First-principles data

1. MoSiC2 (No. 115), P_Mo defect, 1 of 8 replaced: r²SCAN density of states within about 0.4 eV of the Fermi level 0.594 states/eV per atom
2. vacancy-ordered double perovskite rubidium hexabromostannate (No. 225), (111) slab, 12.3 Å thick film: WC electron affinity 4.81 eV
3. argutite (germania), (001) slab, 7.2 Å thick film: GGA-PBEsol (remark: doubtful) shortest distance between two atoms 1.807 Å
4. niobium, (110) slab, 13.8 Å thick film: LDA mean distance to the nearest neighbour 2.753 Å, distance between the film's outermost nuclei 11.28 Å, shortest distance between two atoms 2.731 Å
5. awaruite (Ni3Fe), (111) slab, 8.2 Å thick film: WC work function 4.98 eV
6. NbMo (No. 65), (100) slab, 6.4 Å thick film: GGA-PBEsol work function 3.84 eV
7. Cu2ZrP2 (No. 164), (0001) slab, 6.1 Å thick film: GGA-PBEsol density of states within about 0.2 eV of the Fermi level 0.196 states/eV per atom
8. orthorhombic iridium monosilicide, (001) slab, 9.5 Å thick film: GGA-PBE density of states within about 0.2 eV of the Fermi level 0.534 states/eV per atom
9. AlAg3 (No. 221): GGA-PBE density 8.493 g/cm³, mean distance to the nearest neighbour 2.894 Å, lattice constant a 4.093 Å, mean distance from Al to its 12 nearest neighbours 2.894 Å, mean distance from Ag to its 12 nearest neighbours 2.894 Å [experimental value: AlAg3 (Mn type (cP20), P4332): density = 8.7 g/cm³]
10. Sr2HfTiO6 (I4/m): GGA-PBEsol (remark: without LO-TO splitting) highest zone-center phonon 822 cm-1
11. IGZO (No. 160): PBE0+D3(BJ)-ATM theoretical band gap 3.85 eV [experimental value: InGaZnO4 (R-3m): band gap = 3.5 eV (single crystal)]
12. L12 AgAu3: GGA-PBE density 16.28 g/cm³, mean distance to the nearest neighbour 2.932 Å, lattice constant a 4.146 Å, mean distance from Au to its 12 nearest neighbours 2.932 Å, mean distance from Ag to its 12 nearest neighbours 2.932 Å
13. YAl4N5 (Immm): LDA electron effective mass 0.44 m_e
14. ordered Zr0.5Ti0.5N (No. 166), neutral V_N defect (next to 3 Ti and 3 Zr), vs. pure elements, 32 atoms/cell: optB88-vdW (remark: doubtful: it includes the strain energy of another functional's geometry) formation energy 3.35 eV
15. K3Zn2HgSb3 (R32): GGA-PBE volume 34.2 Å³/atom
16. ScVSe2Te2 (No. 187), P_Se defect, 1 of 8 replaced: PET-OMat-S (machine-learned potential) (remark: doubtful: it includes the strain energy of another functional's geometry) substitution energy 0.68 eV
17. WMoS2Se2 (P-6m2), neutral Se interstitial, 24-atom cell, from the pure elements: r²SCAN (remark: doubtful: it includes the strain energy of another functional's geometry) formation energy 4.59 eV
18. ordered AgIn0.5Ga0.5O2 (No. 187), N_O defect (site 2 of 4), dopant: N, 12.5%: GGA-PBE lattice constant a 3.191 Å, lattice constant c 25.29 Å, mean distance from the doped site to its 4 nearest neighbours 2.069 Å, change in volume per atom 0.342 %
19. ordered In1.5Al0.5BN3 (No. 157): GGA-PBE (remark: doubtful: the cell and its end members may not have kept one structure) energy of mixing from InAlN2 and InBN2 in the P3m1 structure -3.307 meV/atom
20. Fe3Co2Pd (No. 65): GGA-PBE density of states within about 0.2 eV of the Fermi level 0.950 states/eV per atom, spin polarisation near the Fermi level -72.12 %, largest spin moment on one atom 2.946 μB
21. gamma-HAlO2 (No. 36), neutral V_O defect (4-fold site), in-plane strain: +0.8% biaxial, plane: (010), cell size: 32 atoms, μi = μi(pure element): PBE+D3(BJ) formation energy 7.02 eV
22. MoPt, slab cut parallel to the (100) plane, ~9 Å thick ({0001} of the parent hexagonal lattice), outermost Mo replaced by Fe: GGA-PBEsol theoretical band gap 0.00 eV
23. MnZn4Se5 (R3m), (11-20) surface, 4.1 Å film: AM05 electron affinity 4.04 eV
24. La3Sc (Imm2): r²SCAN lattice constant a 3.725 Å, lattice constant b 11.76 Å, lattice constant c 6.278 Å